| Crystal | Space group | Case | Functional | Remark | Result |
|---|---|---|---|---|---|
| Ta3W4 | R3 | neutral W monovacancy (V_{W}) (site 2 of 2), 35-atom cell, W-rich | WC | doubtful: it includes the strain energy of another functional's geometry | formation enthalpy 4.17 eV |
| (110) zinc-blende Si0.5Ge0.5 surface | F-43m | 3.9 Å film, hydrogen-capped | HSE06@PBE | - | ionization energy 5.42 eV |
| (001) rock-salt yttrium mononitride surface | Fm-3m | 4.9 Å film | LDA | doubtful: it includes the strain energy of another functional's geometry | surface energy per unit area 1.22 J m-2 |
| Pb4Sn2S4TeSe | C2 | - | PET-OMat-S (machine-learned potential) | - | formation energy per atom -0.46 eV atom⁻¹ |